Simulation summary

Crystal & System & Functional & Remark & Reaction energy for Al doping from corundum with monoclinic ZrO₂ as the by-product [eV per Al] \\
\hline
a free-standing (-111) film of 6 cation layers cut from monoclinic (P21/c) ZrO2 & with 2 H2O taken up on each face, doped with 2 Al for Zr and 1 O vacancy per 44 Å² cell, dopants in the outermost cation layer & r²SCAN on r²SCAN+rVV10 geometries & not checked against measurements; includes a lasting rearrangement of the host & 0.407 \\